Simulation summary

Ag3PO4 in C2/c was studied in DFT (r2SCAN), where its average Bader volume per Ag atom equals 18.4 Å³, its average Bader volume per P atom equals 2.8 Å³ and its average Bader volume per O atom equals 13.2 Å³.

Within r²SCAN+rVV10, Cs2RbAcCl6 in C2/m, no. 12 is found to have a volume of 38.9 Å3/atom.

Within r²SCAN+rVV10 shifted to the HSE06 gap, KYCuBr6 in C2 is found to have a refractive index at 589 nm at 41° to the c axis of 1.83, a n(589 nm) at 47° from the a axis of 1.99 and a refractive index along the b axis at 589 nm of 2.10.

Within DFT (r2SCAN), Mg5Ag2Ga in Pbam, no. 55 is found to have a colour parameter L* of 92, a CIELAB a* of 0.00, a CIELAB b* of 0.00 and a C*_ab of 0.00.

Within r²SCAN+rVV10, CsCdPdBr6 in C2, no. 5 is found to have a net magnetic moment μ of 0.11 Bohr magnetons per atom.

Within r²SCAN+rVV10, CsNaCeBr6 in P-31c is found to have a principal EFG component V_zz at the Cs site of -2.28 ×10²¹ V/m², a (V_xx − V_yy)/V_zz at the Cs site of 0.00, a magnitude of the Cs quadrupole coupling constant of 0.189 MHz, a highest zero-field quadrupole resonance frequency of the Cs nuclei of 0.041 MHz, a principal EFG component V_zz at the Na site of 0.021 ×10²¹ V/m² and a (V_xx − V_yy)/V_zz at the Na site of 0.00.

Within r²SCAN+U+rVV10, ordered Cs1.5Rb0.5MnI4 in P-3m1, no. 164 is found to have a net magnetic moment μ of 0.00 Bohr magnetons per atom.

Within DFT (r2SCAN), SrCa2LaS4 in P2/m, no. 10 is found to have a La 5d PDOS per atom integrated over occupied states of 2.1, a La 4f PDOS per atom integrated over occupied states of 0.2, a band center ε_4f − E_F of occupied La states of -3.64 eV, a S 3p PDOS per atom integrated over occupied states of 5.2 and a band center ε_3p − E_F of occupied S states of -4.44 eV.

Within DFT (r2SCAN), SrMoMnP2 in I-4m2, no. 119 is found to have a colour parameter L* of 71, a CIELAB a* of 1, a CIELAB b* of 3 and a C*_ab of 3.

Within r²SCAN + SOC, Sr3Y2Ge3O12 garnet is found to have a spin-splitting energy ΔE (VB) of 0.00 meV, a spin-splitting parameter α of the valence band of 0.00 eV Å, a conduction-electron spin splitting of 0.00 meV and a SOC-induced spin-splitting parameter α (conduction band) of 0.00 eV Å.

La4IrPtAg2 in P2/m, no. 10 was studied in DFT (r2SCAN), where its La 5d PDOS per atom integrated over occupied states equals 2.1, its band center ε_5d − E_F of occupied La states equals -2.42 eV, its La 4f PDOS per atom integrated over occupied states equals 0.2, its band center ε_4f − E_F of occupied La states equals -2.39 eV, its Ir 5d PDOS per atom integrated over occupied states equals 8.0 and its band center ε_5d − E_F of occupied Ir states equals -2.79 eV.

Within DFT (r2SCAN), Na3CrNp2N6 in C2/m, no. 12 is found to have a formation enthalpy of -0.92 eV per atom.